Calculated properties

r²SCAN (VASP) gives Mo on Al's site at the coherent twin boundary on (111) in Al (Fm-3m) (remark: this method missed its lab check; the reference site may not be converged) a change in fault energy per 1% of sites, estimated for a dilute random solid solution of 9.5 mJ/m².
DFT (r2SCAN) gives Ir-site Nb at the (111) ISF in Ir (iridium) (Fm-3m) (remark: this method missed its lab check) a change in fault energy per 1% of sites, estimated for a dilute random solid solution of -27.3 mJ/m².
r²SCAN (VASP) predicts that Sn on Si's site at the coherent twin boundary on (111) in Si (Fd-3m) (charge 0) (remark: not checked against measurements; no larger than its uncertainty) has a change in fault energy per 1% of sites, estimated for a dilute random solid solution of -0.4 mJ/m².
r²SCAN (VASP) gives Ru-site Ta at the (111) ISF in Ru (elemental ruthenium) (Fm-3m) (remark: this method missed its lab check) a change in fault energy per 1% of sites, estimated for a dilute random solid solution of 3.7 mJ/m².
DFT (r2SCAN) gives Nb_Cu at the (111) extrinsic stacking fault in Cu (copper) (Fm-3m) (remark: this method missed its lab check) a change in fault energy per 1% of sites, estimated for a dilute random solid solution of 0.4 mJ/m².
DFT (r2SCAN) gives Pt-site Sc at the (111) ISF in Pt (platinum) (Fm-3m) (remark: this method missed its lab check) a change in fault energy per 1% of sites, estimated for a dilute random solid solution of -9.8 mJ/m².
DFT (r2SCAN) gives In_Ti at the (0001) I2 stacking fault in Ti (titanium) (P6_3/mmc) (remark: this method missed its lab check) a change in fault energy per 1% of sites, estimated for a dilute random solid solution of -29.2 mJ/m².
r²SCAN (VASP) gives P on As's site at the extrinsic stacking fault on (111) in GaAs (F-43m) (charge 0) (remark: not checked against measurements; no larger than its uncertainty) a change in the fault energy per 1% of sites (of the As sites, estimated for a dilute random solution) of -0.1 mJ/m².
r²SCAN (VASP) predicts that Si-site Sn at the (111) ISF in SiC (carborundum) (F-43m) (q = 0) (remark: not checked against measurements; no larger than its uncertainty) has a change in the fault energy per 1% of sites (of the Si sites, estimated for a dilute random solution) of 0.1 mJ/m².
DFT (r2SCAN) gives Rh-site Te at the (111) ISF in Rh (metallic rhodium) (Fm-3m) (remark: this method missed its lab check) a change in fault energy per 1% of sites, estimated for a dilute random solid solution of -7.2 mJ/m².
r²SCAN (VASP) predicts that Mg_Al at the (111) CTB in Al3Sc (scandium trialuminide) (Pm-3m) (mirror twin) (remark: not checked against measurements; the reference site may not be converged; no larger than its uncertainty) has a change in the fault energy per 1% of sites (of the Al sites, estimated for a dilute random solution) of -0.6 mJ/m².
DFT (r2SCAN) predicts that Sc_Re at the (0001) I2 stacking fault in Re (rhenium) (P6_3/mmc) (remark: this method missed its lab check) has a change in fault energy per 1% of sites, estimated for a dilute random solid solution of -54.0 mJ/m².
DFT (r2SCAN) predicts that Au_Zr at the (0001) I2 stacking fault in Zr (zirconium) (P6_3/mmc) (remark: this method missed its lab check) has a change in fault energy per 1% of sites, estimated for a dilute random solid solution of -12.6 mJ/m².
DFT (r2SCAN) predicts that Si on Hf's site at the I2 stacking fault on (0001) in Hf (P63/mmc) (remark: this method missed its lab check) has a change in fault energy per 1% of sites, estimated for a dilute random solid solution of -20.7 mJ/m².
r²SCAN (VASP) predicts that In-site Tl at the (111) ISF in InP (indium monophosphide) (F-43m) (q = 0) (remark: not checked against measurements; no larger than its uncertainty) has a change in the fault energy per 1% of sites (of the In sites, estimated for a dilute random solution) of 0.2 mJ/m².
r²SCAN (VASP) gives Au-site Cd at the (111) ISF in Au (gold) (Fm-3m) (remark: this method missed its lab check) a change in fault energy per 1% of sites, estimated for a dilute random solid solution of -2.2 mJ/m².